Calculated properties

When an N atom (bonded to 2 C and Hf, and to Ti of the surface) of intact adsorbed HfCp(NMe2)3 on hydroxylated anatase TiO2(001) slab with 4.7 terminally bound OH per nm² of surface (at a coverage of 0.78/nm²) is calculated with HSE06 ΔSCF on r2SCAN+rVV10 geometries (remark: its lab check passed, but had no case like this; the real surface's full reconstruction is left out; at best metastable, as a reacted form is lower), the N 1s binding energy (referenced to the vacuum level of the adsorbate-free surface, calibrated to one measured line) is 403.93 eV. When an O atom (bonded to 1 In and 2 Ga; 3.04 Å from the defect) at interstitial H (charge -1; as a hydroxyl; nearest metals Zn at 2.3 Å, In at 2.5 Å, Zn at 2.6 Å, In at 2.8 Å and In at 2.8 Å) in amorphous indium gallium zinc oxide with an atomic ratio of In:Ga:Zn = 2:1:3 is calculated with LAK on r2SCAN geometries (remark: such values missed their lab check; a learned potential made the glass; it may ionize in a larger cell; metals trap two of the electrons, and in HSE06 such forms are almost never as stable as charge +1), the oxygen-17 quadrupolar coupling C_Q is 4.53 MHz. When B on Mg's site next to Li on Mg's site in MgO (Fm-3m) (in its lowest form at each charge) is calculated with DD-r2SCAN (remark: not checked against measurements), the relaxation volume for q = -1, E_F at the VBM is 0.9 Å³ and the charge-state -1 relaxation volume, Fermi level pinned to the conduction band edge is -9.4 Å³. We ran DFT (r2SCAN) on Ce on Al's site in ScAl7N8 (Cm) (an ordered alloy, on the 2a site with 4 N neighbours at a mean 1.91 Å) (remark: the spin is unsure) and found that its unpaired electron number in the q = +1 state is 0.0, its unpaired electron number in the q = 0 state is 1, its unpaired electron number in the q = -1 state is 2, its μ_Ce in the PAW sphere at defect charge state q = 0 is 0.85 Bohr magnetons and its μ_Ce in the PAW sphere at defect charge state q = -1 is 1.22 Bohr magnetons. We ran r2SCAN molecular dynamics on the recoil ejection of H2O from the surface of hydroxylated monoclinic HfO2(001), with 7.6 bridging OH per nm², then modified (added HCl: 5.7 per nm²) (1.915 eV of recoil energy imparted along the outward normal to the entire H2O moiety, attached via 1 O–Hf bond with its O lying 1.14 Å beneath the topmost atom, 1.06 nm² simulation cell, 0 K, single run) (remark: may be off, as the trajectory didn't conserve energy well) and found that its vertical displacement of H2O at 11.8 fs is 0.51 angstrom, its vertical displacement of H2O at 26.8 fs is 1.04 angstrom, its vertical displacement of H2O at 43.3 fs is 1.50 angstrom, its vertical displacement of H2O at 64.3 fs is 2.01 angstrom and its vertical displacement of H2O at 89.8 fs is 2.52 angstrom. We ran HSE06 on r2SCAN geometries on an In atom (bonded to 5 O; to 6 O without the defect; 3.99 Å from the defect) at an O vacancy (charge +2; the missing O was bonded to 4 In; nearest metals In at 2.3 Å, In at 2.5 Å, In at 2.5 Å, In at 3.1 Å and In at 3.6 Å) in amorphous In-Ga-Zn oxide (In:Ga:Zn = 10:1:1) (remark: such values missed their lab check, which had only other elements; a learned potential made the glass) and found that its ¹¹⁵In C_Q is 328 MHz. When Tc_{Si} in α-quartz silica (net spin moment: 1 μB for charge +2, 2 μB for charge +1) is calculated with HISS (remark: such values missed their lab check), the full width at half maximum of the emission band at 0 K for electron capture at charge +2 is 0.66 eV. We ran DD-RSH-CAM on Si_{i} in zincblende cadmium telluride (remark: a lower state may be missing; this method missed its lab check) and found that its lowest stable charge state q is 0.00 e. We ran transition-state theory on HSE06-D3(BJ)//r2SCAN+rVV10 on the etch step (*C)3Si• + PF5(g) → (*C)3SiF + PF4(g) (the dangling bond taking F from PF5) on (0001) face of 4H-SiC with one hydrogen atom bonded to every surface silicon atom (cell area 0.98 nm²) (remark: this method missed its lab check on barriers; on the hexagonally stacked one of this polytype's two terraces; semilocal DFT tends to lower or remove radicals' barriers) and found that its log10(r/s⁻¹) for barrier crossing per vacant site from the gas at 1 Torr and 25 °C is -7.6, its log10(r/s⁻¹) for barrier crossing per vacant site from the gas at 1 Torr and 250 °C is -3.2, its log10(r/s⁻¹) for barrier crossing per vacant site from the gas at 1 Torr and 600 °C is -0.6, its log10 of the rate constant in s⁻¹ for passage from the adsorbed state through the TS at 25 °C is -0.8, its log10 of the rate constant in s⁻¹ for passage from the adsorbed state through the TS at 250 °C is 5.0 and its log10 of the rate constant in s⁻¹ for passage from the adsorbed state through the TS at 600 °C is 8.2. When an In atom (bonded to 4 O; to 5 O without the defect; 3.81 Å from the defect) at interstitial H (charge +1; as a hydroxyl; nearest metals Zn at 2.5 Å, In at 2.7 Å, Zn at 3.0 Å, Zn at 3.1 Å and Ga at 3.4 Å) in amorphous InGaZnO4 with a low mass density of 5.24 g cm⁻³ is calculated with HSE06 on r2SCAN geometries (remark: such values missed their lab check, which had only other elements; a learned potential made the glass; includes a lasting rearrangement of the glass), the ¹¹⁵In C_Q is 345 MHz. We ran DFT (r2SCAN) on the recoil ejection of Br from the surface of (100) germanium substrate, originally bare with buckled dimers in a p(2×2) pattern, that has taken up 6.3 × 10¹⁴ Br atoms cm⁻² (1.28 nm² slab at 0 K, outermost Br launched along the outward normal, 1 bond to substrate Ge) (remark: Bader's method divides the host's own bonds unreliably) and found that its mean Bader charge on the bonded Ge neighbors before the kick is 0.39 e. We ran rev-vdW-DF2 on an ordered monolayer of the amine C10H6F17N (R-NH2 → RNH2*, R = 1H,1H,2H,2H-perfluorodecyl) on bare CoSi2(111), ending in a Si-Co-Si trilayer (2-molecule cell, 3.28 molecules/nm²) (remark: this kind of calculation missed its lab check; such tilts were far too large) and found that its average tail tilt angle from the surface normal is 35 deg. We ran HISS on N on Si's site near the interface of SiO2 on Si(001) (1.5 Å into the Si from interface 2, at a site bonded to 2 O + 2 Si) (remark: one site in one model; shallow levels aren't counted; a nearby site is lower; a lower state of another sort isn't counted; includes a wider rearrangement of the stack; its rebonding leaves an atom further out short of a bond) and found that its thermodynamically stable charge state with the Fermi level at the Si valence band maximum is 1 e and its thermodynamically stable charge state for E_F at the Si CBM is -1 e. When one Sb atom on substrate-free monolayer 1H-MoTe2 with one vacant Mo site is calculated with rev-vdW-DF2 on r2SCAN+rVV10 geometries (remark: not checked against measurements; a trap on the path costs more to leave; leaving the opening costs more), the through-plane migration barrier across the sheet from the landing site is 0.95 eV. We ran r2SCAN with semicore states on an O atom (bonded to 4 Zn at 1.91 to 1.98 Å) in amorphous Ga-Zn oxide (Ga:Zn = 1:5) (defect-free, quenched sample 6) (remark: such values missed their lab check; a learned potential made the glass) and found that its oxygen-17 quadrupolar coupling C_Q is 1.01 MHz. When splitting of Al(CH3)3* into Al(CH3)2* and CH3* on the (321) face of molybdenum with preadsorbed chlorine at 7.2 × 10¹⁴ cm⁻² (supercell area of 1.11 nm²) is calculated with RPBE//rev-vdW-DF2 (remark: an adsorbed state may be short-lived; the layer rearranges into a higher form than its reference, and a lower one may exist; the reactant is unbound in this method, so this means little), the E_a from the adsorbed reactant is 0.05 eV.